Simulation summary

formula  symmetry  method  result
Eu2H5  I41/amd, #141  r2SCAN  site moments (Eu) 6.36 μB
ZrVCo  Imma, #74  r2SCAN  states at the Fermi level per eV per atom of its element (Zr 4d) 0.66; states at the Fermi level per eV per atom of its element (V 3d) 1.01; states at the Fermi level per eV per atom of its element (Co 3d) 0.64